DFT results

1. TiRh2Al3 (P4/mmm, No. 123), (110) surface, film thickness 8.3 Å: r2SCAN+SOC surface energy 1.96 J/m2